Calculated properties

* bare Ru(0001) versus methylated amorphous SiO2 (a model of SiOCH), with 2.8 Si-CH3 and 1.4 OH per nm², initial uptake of tricarbonyl(2,3-dimethylbutadiene)ruthenium after the inhibitor (dimethylamino)trimethylsilane (100 Pa; a layer with a one-molecule gap in each cell wherever it stays, which leaves SiOCH with none), precursor at 10 Pa: transition-state theory on rev-vdW-DF2//r2SCAN+rVV10 (no better than guessing on published processes) (remark: this method missed its lab check on sticking probabilities; first steps on ideal surfaces, not a film's selectivity; one patch of a glass that a learned potential made; the slab may have a lower form; this approach missed its lab check on selectivity; uptake on Ru(0001) may be too high; uptake on SiOCH may be too low) log10 of the Ru(0001)/SiOCH uptake rate ratio at 150 °C 14.3